Computed values

We ran r2SCAN+rVV10 on a film of Sc2Si2O7 (010) on cubic GeTe (111) and found that its work of separation is 0.77 J/m², its shortest interfacial contact distance is 1.97 Å and its interface dipole is -1.31 eV.
We ran r2SCAN+rVV10 on a film of SrWO4 (001) on AlGa3N4 (010) [wurtzite (11-20)] and found that its work of separation is 1.77 J/m², its shortest interfacial contact distance is 1.80 Å and its interface dipole is -0.23 eV.
When a film of Pt (111) on TiS2 (0001) is calculated with r2SCAN+rVV10 (remark: this method failed a lab check: work of separation), the work of separation is 1.55 J/m².
When a film of FeNi3 (110) on LaYO3 (001) is calculated with r2SCAN+rVV10 (remark: this method failed a lab check: work of separation), the work of separation is 2.15 J/m².
When a film of ZnSiN2 (010) on Sr2Si (100) is calculated with r2SCAN+rVV10, the work of separation is 1.79 J/m², the shortest interfacial contact distance is 2.18 Å and the interface dipole is 2.63 eV.
When a film of monoclinic HfZrO4 (10-2) [ferroelectric hafnia (210)] on ScAl3N4 (010) [wurtzite (11-20)] is calculated with r2SCAN+rVV10, the work of separation is 2.04 J/m², the shortest interfacial contact distance is 1.80 Å and the interface dipole is 0.22 eV.
When a film of NdSe (100) on Rb2O (100) is calculated with r2SCAN+rVV10 (remark: this method failed a lab check: work of separation), the work of separation is 0.26 J/m².
When a film of RbPrSe2 (10-14) on Ga2AsP (112) [zincblende (110)] is calculated with r2SCAN+rVV10, the work of separation is 0.36 J/m², the shortest interfacial contact distance is 2.54 Å and the interface dipole is -1.01 eV.
We ran r2SCAN+rVV10 on a film of ErMg (110) on SiGe (110) (remark: this method failed a lab check: work of separation) and found that its work of separation is 2.88 J/m².
When an Au (111) coating on MoC (10−10) (tungsten carbide type) is calculated with r2SCAN+rVV10, the work of separation is 2.47 J/m², the work of adhesion (capped at twice the metal surface energy) is 2.45 J/m², the contact angle is 0 degrees and the interfacial separation is 1.95 Å.
We ran r2SCAN+rVV10 on a film of La2Pd2O5 (110) on AlP (110) and found that its work of separation is 1.32 J/m², its shortest interfacial contact distance is 1.67 Å and its interface dipole is -1.73 eV.
When a film of CrB (021) on Ti3Al (0001) is calculated with r2SCAN+rVV10, the work of separation is 7.28 J/m², the shortest interfacial contact distance is 2.21 Å and the contact potential difference Φ(film) − Φ(substrate) is 1.01 eV.